r2SCAN meta-GGA gives Ti2Nb2CN [P3m1] a formation energy of -0.96 eV/atom. DFT (PBEsol) gives Ge7S6Te [R-3m] a formation energy of -0.24 eV/atom.